When the $\mathrm{As_{S}}$ defect (site 4 of 4) in Cd$_4$HgS$_4$Se (P1) (1 of 12 replaced) is calculated with PET-OMat-S (machine-learned potential), the substitution energy is 1.45 eV. We ran r2SCAN on S substituting for O in Ba2ScAsO6 (Fm-3m) (1 in 24) and found that its substitution energy is 4.44 eV. When the $\mathrm{S_{N}}$ defect (next to 3 Al and 3 Y) in Al$_2$N$_7$Sc$_2$Y$_3$ (C2/m) (1 of 21 replaced) is calculated with MS-B86bl (remark: doubtful: it includes the strain energy of another functional's geometry), the substitution energy is 0.11 eV. When the $\mathrm{Pb_{In}}$ defect (site 1 of 6) in ordered In$_{0.75}$Al$_{0.25}$N (P3m1) (1 of 18 replaced) is calculated with rVV10 (remark: doubtful: it includes the strain energy of another functional's geometry), the substitution energy is 1.79 eV. We ran HSE06 on O substituting for N in MgCoNi2N (P2/m) (1 in 6) (remark: doubtful: it includes the strain energy of another functional's geometry) and found that its substitution energy is -0.76 eV. When the $\mathrm{S_{Te}}$ defect (10-fold site) in Te$_3$Tl$_5$ (I4/mcm) (1 of 12 replaced) is calculated with LDA, the substitution energy is -0.03 eV. When the $\mathrm{In_{Zn}}$ defect (4-fold site) in AlCaZn$_3$ (I4mm) (1 of 15 replaced) is calculated with PET-OMat-S (machine-learned potential), the substitution energy is 0.05 eV. We ran PBEsol on the $\mathrm{Cr_{Fe}}$ defect (site 2 of 4) in Fe$_{13}$Ge$_3$ (Pm$\bar{3}$m) (1 of 26 replaced) (remark: doubtful) and found that its substitution energy is -0.09 eV.